Computed values

[DFT (r2SCAN)] Ra2LuCmO6 (Fm-3m, no. 225): calculated whole band gap of the insulating spin = 3.49 eV
[DFT (r2SCAN)] Cu2Cr3NbS8 (C2, no. 5): quadrupole coupling size (Nb) = 8.54 MHz, highest NQR line (Nb) = 1.39 MHz
[DFT (r2SCAN)] CaUS3 (Pnma, no. 62): electron density of states mass = 4.7 m_e, effective density of conduction states at 300 K = 2.6e+20 per cm³, distance to the next conduction band of its spin = 0.00 eV, distance to the conduction bottom of the other spin = 0.12 eV, hole mass = 3.9 m_e, hole density of states mass = 4.2 m_e
[DFT (r2SCAN)] HfAs2O7 (P2_1/c, no. 14): field gradient Vzz (Hf) = 3.46 ×10²¹ V/m², field gradient's asymmetry (Hf) = 0.61, quadrupole coupling size (Hf) = 282 MHz, highest NQR line (Hf) = 58.1 MHz
[DFT (r2SCAN)] Hf2MnPt (P4/mmm): mean Bader basin volume (Hf) = 14.6 Å³, mean Bader basin volume (Mn) = 17.2 Å³, mean Bader basin volume (Pt) = 24.6 Å³
[DFT (r2SCAN)] Cs2CuCl2F4 (I4/mmm): energy above hull = 58 meV/atom, cohesive energy = 3.24 eV/atom, density = 4.23 g/cm³
[DFT (r2SCAN)] NbCu2 (P6/mmm, no. 191): wavelength (dip in reflectance) = 400 nm, reflectance (dip in reflectance) = 51 %
[r2SCAN+U] K2NpI4Cl2 (C2/m): band centre from the valence band top (filled shells, I 5p) = -1.18 eV, electrons per atom (filled shells, Cl 3p) = 5.4, band centre from the valence band top (filled shells, Cl 3p) = -2.46 eV